Simulation summary

* In₃Al₅Hg₂Sb₈Te₂ (space group #6): r2SCAN mean distance from In to its 4 nearest neighbours 2.816 Å, mean distance from Al to its 4 nearest neighbours 2.694 Å
* Al3InS4 (space group Pm): PBEsol mean distance from In to its 4 nearest neighbours 2.576 Å, mean distance from Al to its 4 nearest neighbours 2.403 Å
* Ga₂InAl₅Sb₄As₄ (space group #1): HSE06 mean distance from In to its 4 nearest neighbours 2.684 Å
* InAl₃Ag₄Se₈ (space group #5): HSE06 mean distance from In to its 4 nearest neighbours 2.585 Å, mean distance from Al to its 4 nearest neighbours 2.403 Å